DFT results

SnTaSe$_2$ in No. 187 (-2.25% uniaxial strain along [1-100]) was studied in r²SCAN+SOC, where its density of states within about 0.2 eV of the Fermi level equals 0.377 states/eV per atom and its mean Fermi velocity equals 5.396 10⁵ m/s.
Within DFT-HSE06, AuV$_2$ in No. 12 (-1.6% uniaxial strain along [001]) is found to have a density of states within about 0.2 eV of the Fermi level of 0.627 states/eV per atom, an energy relative to the unstrained cell of 1.340 meV/atom and a uniaxial stress, positive in tension of -2.019 GPa.
Within r²SCAN+D3(BJ), Pd3Au in I4/mmm (-2.25% biaxial strain in the (100) plane, other dimensions held) is found to have a density of states within about 0.2 eV of the Fermi level of 1.384 states/eV per atom, a mean Fermi velocity of 2.661 10⁵ m/s, an energy relative to the unstrained cell of 20.29 meV/atom and a mean in-plane stress, positive in tension of -10.07 GPa.
CuGaW2O6 in R3 (+0.8% biaxial strain in the (0001) plane) was studied in DFT-PBEsol, where its density of states within about 0.2 eV of the Fermi level equals 0.516 states/eV per atom, its energy relative to the unstrained cell equals 1.302 meV/atom and its mean in-plane stress, positive in tension equals 2.396 GPa.
Within DFT-HSE06, Mo$_5$W$_2$Ta in No. 139 is found to have a density of states within about 0.2 eV of the Fermi level of 0.424 states/eV per atom.
Within HISS, TaZrSi$_2$ in No. 11 is found to have a density of states within about 0.2 eV of the Fermi level of 0.341 states/eV per atom.
CuV$_2$ZrN in No. 123 was studied in DFT-r2SCAN, where its density of states within about 0.2 eV of the Fermi level equals 0.619 states/eV per atom.
Au$_2$MgSrGe$_2$ in No. 164 was studied in MS0, where its density of states within about 0.2 eV of the Fermi level equals 0.346 states/eV per atom.
Within rev-vdW-DF2, CuNb$_2$CS$_2$ in No. 156 is found to have a density of states within about 0.2 eV of the Fermi level of 0.278 states/eV per atom.
Within r²SCAN+D4, AlCu in P6/mmm (-1.2% uniaxial strain along [1-100]) is found to have a density of states within about 0.2 eV of the Fermi level of 0.282 states/eV per atom, an energy relative to the unstrained cell of 0.768 meV/atom and a uniaxial stress, positive in tension of -1.458 GPa.
Within HSEsol, rhombohedral Ni$_3$C (+2% uniaxial strain along [11-20]) is found to have a density of states within about 0.2 eV of the Fermi level of 0.349 states/eV per atom, an energy relative to the unstrained cell of 1.623 meV/atom and a uniaxial stress, positive in tension of 3.154 GPa.
Within r²SCAN+SOC, orthorhombic Cu$_2$GeSe$_3$ is found to have a density of states within about 0.2 eV of the Fermi level of 0.127 states/eV per atom.